Calculated properties

gaseous Rh(OAc), name: (acetato)rhodium
functional: ωB97M-V//ωB97X-D3(BJ)
lowest-energy spin multiplicity: 3

cobalt monosilicide (CoSi) in P2_13, freestanding 0.76-nm-thick (111)-oriented thin film, 12 atomic layers thick, inequivalent surfaces, Co termination on top, cleaved 0.71 Å above the next Si plane
functional: r²SCAN
remark: magnetic here, unlike the bulk, perhaps spuriously
relaxed interlayer spacing d_1,2 (layers numbered from the top): 0.499 Å
relaxed interlayer spacing d_2,3 (layers numbered from the top): 0.797 Å
relaxed interlayer spacing d_3,4 (layers numbered from the top): 0.850 Å

bare Cu(111) surface, surface Cu atom (bonded to 9 Cu, and to 2 C of the adsorbate; 0.1 Å above the adsorbate-free surface's top heavy atom) beside reacted MgCp2 (split into C5H5Mg (on Cu) and C5H5 (on Cu)), coverage = 1.14/nm2
functional: r2SCAN ΔSCF on r2SCAN+rVV10 geometries
remark: its lab check passed, but had no case like this; other products may be lower
Cu 2p3/2 binding energy (referenced to the Fermi level, calibrated to one measured line): 932.76 eV
Cu 2p3/2 binding energy shift relative to the substrate peak: -0.05 eV
initial-state term of ΔEB(Cu 2p3/2) relative to the substrate line: -0.12 eV
relaxation contribution to the Cu 2p3/2 chemical shift with respect to the substrate peak: 0.07 eV

breaking of the Ga-N bond in a cluster model of GaN, Ga(OH)2(H2O)-NHGa(OH)2(H2O), on reaction with Cl⁻ in the aqueous phase, 3 additional explicit waters, etchant concentration 1 mol/L, direct mechanism with no adduct formation, alternative to the lowest-energy path located
functional: ωB97M-V/C-PCM//B3LYP-D4
remark: this method missed its lab check; the metal has fewer neighbors than in many solids, so may react far more easily than its film; the metal may hold too few waters; ωB97M-V's barriers on metals are below measured ones; forms with a further bridge, which can be much lower, were left out
free energy of activation ΔG_act (25 °C, max. rise from reactants or any prior minimum): 44.9 kJ mol⁻¹

the gas-phase dissociative electron attachment e⁻ + RhCl3 → RhCl2⁻ + Cl
functional: B2GP-PLYP-D3(BJ)//ωB97X-D3(BJ)
remark: not checked against measurements; a ground state's spin is unsure
thermodynamic threshold (T = 0 K): -1.22 eV

HfZrO4 in Cmmm, Si on Hf's site
functional: r²SCAN
remark: the spin is unsure; this charge state isn't settled
m_loc(Si), q = +3, PAW-sphere projection: -0.01 μ_B
m_loc(Si), q = -1, PAW-sphere projection: 0.05 μ_B
m_loc(Si), q = -2, PAW-sphere projection: 0.04 μ_B

tin impurity at the CSL Σ5 (210)[001] symmetric tilt boundary in fcc rhodium, substitutional at a Rh site 1.2 Å from the GB plane, one solute per 0.81 nm²
functional: r²SCAN
remark: this method missed its lab check
energy change on moving the solute from a substitutional site in bulk Rh to the segregation site: -0.47 eV

InGaZnO4 in the amorphous state, Zn atom (bonded to 5 O; 2.81 Å from the defect) at an O vacancy holding one H (charge -1; as H on metal; the missing O was bonded to 3 In and 1 Zn; nearest metals Zn at 1.7 Å, In at 2.0 Å, In at 2.3 Å, In at 2.3 Å and Zn at 3.0 Å)
functional: LAK on r2SCAN geometries
remark: such values missed their lab check; a learned potential made the glass; it may ionize in a larger cell; metals trap two of the electrons, and in HSE06 such forms are almost never as stable as charge +1
nuclear quadrupole coupling constant C_Q of ⁶⁷Zn: 25.6 MHz

HfO2 in the amorphous state, reaction Hf-O + NH3 → Hf-NH2 + H-O of one molecule with one Hf-O bond, at one 1.92 Å bond picked for a low transition state and for a low product, with the attacked Hf bonded to 7 O, and the leaving O to 2 Hf at an angle of 113° to the bond, before the molecule comes
functional: r2SCAN+rVV10
remark: a learned potential made the glass
net atomic charge on the attacked Hf (Bader): 2.59 e
net Bader charge on the departing O: -1.23 e

amorphous SiO2 with 4.1 OH/nm², reaction OH* + Hthd → thd* + H2O (Hthd = 2,2,6,6-tetramethyl-3,5-heptanedione (enol)), slab cell with a surface area of 1.45 nm²
functional: HSE06-D3(BJ)//r2SCAN+rVV10
remark: r2SCAN+rVV10 missed its lab check on barriers; one patch of a glass that a learned potential made; the slab has a lower form
barrier height measured from the adsorbed state: 1.32 eV
transition-state level, with the zero of energy at the separated reactants: -0.03 eV

molybdenum (Mo) in Im-3m, [0-11] step (for a miscut toward (100)) on the (211) surface, vicinal model: unreconstructed (833), single-height steps, terrace width = 9.9 Å
functional: RPBE on rescaled PBEsol geometries
remark: such dipoles came out smaller than the few measured ones
step-edge dipole p_step per unit cell along the step (positive if the work function drops): 0.157 D

wolfram (W) in Im-3m, free-standing [111] nanowire (d = 1.65 nm), 37 atoms per period
functional: r²SCAN
average bond length change upon relaxation from the ideal cut: -1.2 %
greatest width of the nanowire between atomic centres: 15.1 Å

IrSnZr in P-62c, r2SCAN-relaxed structure
functional: r²SCAN
ballistic conductance per unit area across the (0001) plane: 0.320 ×10¹⁵ S/m²
ballistic conductance per unit area across the (10-10) plane: 0.127 ×10¹⁵ S/m²
ballistic conductance per unit area across the (11-20) plane: 0.128 ×10¹⁵ S/m²
ballistic conductance per unit area across the (10-11) plane: 0.221 ×10¹⁵ S/m²

the reaction SiCl2CH2CHCH2* → SiClCH2CHCH2* + Cl* on Ni/Si-terminated NiSi(111)
functional: rev-vdW-DF2
remark: not checked against measurements; the surface itself rearranges
reaction energy for separately adsorbed reactants and products: -0.55 eV

Ir(CH2CHCH) adsorbed on Si-terminated IrSi(011) (axes b < a < c)
functional: rev-vdW-DF2
remark: this method missed its lab check
formation energy E_f with respect to solid iridium and gaseous CH4 and H2: 3.23 eV

reaction Ru(PhEt)(chd)* → Ru(chd)* + PhEt* on Ru(0001) precovered with 5.0 O per nm², 1.59 nm² cell, PhEt: ethylbenzene, chd: 1,3-cyclohexadiene
functional: harmonic transition-state theory on rev-vdW-DF2
remark: this method missed its lab check on clean surfaces' barriers; DFT didn't follow the whole path; the saddle is mainly another motion than the bond's breaking; may be too fast, as any rise to the separated fragments isn't counted
log10 kf(200 °C) in s⁻¹: 2.0
log10 kf(300 °C) in s⁻¹: 3.9
log10 kf(400 °C) in s⁻¹: 5.3

an As dangling bond (backed by two Ga and one As) near the interface of Al2O3 on As-terminated GaAs(001), 1.6 Å into the GaAs from interface 2, the lower As-terminated (001) face of GaAs against Al2O3, total charge 0, reaction: As-H → bare As + H in a nearby bond
functional: r2SCAN + harmonic transition-state theory
remark: one path at one site in one model; a route with other bond changes is lower; the bonds that change differ from those named; only H's modes are counted; no tunnelling; not checked against measurements
hydrogen/deuterium rate ratio of the forward reaction at 125 °C: 2.4
hydrogen/deuterium rate ratio of the forward reaction at 400 °C: 1.8
reverse H/D kinetic isotope effect at 125 °C: 2.5
reverse H/D kinetic isotope effect at 400 °C: 1.8

bond scission in Ta(CH3O)2(NH3)* to give Ta(CH3O)(NH3)* and CH3O* on the N-terminated ε-TaN(10-11) slab
functional: RPBE//rev-vdW-DF2
remark: this method puts whole depositions too far uphill
reaction energy for separately adsorbed reactants and products: -0.21 eV

an extra Cu atom in amorphous Al2SiO5, charge +1, Fermi level at mid-gap, mean over cells' lowest sites
functional: r²SCAN
remark: not checked against measurements; a learned potential made the glass
solution energy referenced to bulk Cu: 1.21 eV
solution energy (atomic Cu reference): -2.69 eV

hydrogen-covered germanium (001) 2×1 surface, reaction SiH2Cl2(g) + H* → SiHCl2* + H2(g) (exchange with a surface group; the two bonds swap partners) at a surface Ge atom, lateral cell area of 2.56 nm²
functional: transition-state theory on RPBE//r2SCAN+rVV10
remark: not checked against measurements; a lower path may exist
log10 of the reaction rate per free site in s⁻¹ from the gas at 1 Torr and 300 °C: -20.2
log10 of the reaction rate per free site in s⁻¹ from the gas at 1 Torr and 400 °C: -16.9
log10 of the reaction rate per free site in s⁻¹ from the gas at 1 Torr and 500 °C: -14.4

wurtzite AlN with Ca on 8.33% of the cation sites and Hf on 8.33% of the cation sites, (0001) film at +1% biaxial strain, one quasi-random Al40Ca4Hf4N48 cell
functional: r²SCAN
remark: the same calculation in r2SCAN+rVV10 missed its lab check
k_t²: 12.1 %

amorphous Al2O3 with 7.2 OH/nm², inhibitor layer of methoxytrimethylsilane (bound by SiMe3(OMe) + H* → SiC3H9* + CH4O), slab cell with a surface area of 1.11 nm²
functional: ωB97M-V//r2SCAN+rVV10
remark: r2SCAN+rVV10 missed its lab check on layers' densities and losses; one patch of a glass that a learned potential made; sensitive to the site; the slab has a lower form; this layer may not form
reaction energy per additional molecule on increasing the coverage from 0 to 0.9 nm⁻²: -0.58 eV
reaction energy per additional molecule on increasing the coverage from 0.9 to 1.8 nm⁻²: -0.60 eV
reaction energy per additional molecule on increasing the coverage from 1.8 to 2.7 nm⁻²: -0.52 eV
reaction energy per additional molecule on increasing the coverage from 2.7 to 3.6 nm⁻²: 0.07 eV

dissociation of gas-phase VO2(OH)⁺ into VO(OH)⁺ and O
functional: ωB97M-V//ωB97X-D3(BJ)
remark: not checked against measurements; unsure, as CCSD(T) disagrees; the double hybrid and the other functionals disagree
D(0 K): 2.75 eV

the aqueous cleavage of the Si-O bond of Si(OH)3-OSiH3 (a cluster model of SiO2) by F⁻, 2 further explicit waters, etchant at 1 mol/L, associative path
functional: r2SCAN-D4/SMD//B3LYP-D4
remark: this method missed its lab check
Gibbs energy change ΔG for forming the prereaction complex from the separated reactants at 25 °C: -13.1 kJ mol⁻¹
G_rel of the 1st TS (forming Si–F bond, 25 °C, zero at separated reactants): 17.0 kJ mol⁻¹
ΔG of the adduct intermediate with respect to the separate reactants at 25 °C: 5.3 kJ mol⁻¹
relative free energy of TS2 at 25 °C (Si-O cleavage, separated reactants taken as zero): 32.8 kJ mol⁻¹
ΔG(separated reactants → product complex) at 25 °C: -1.3 kJ mol⁻¹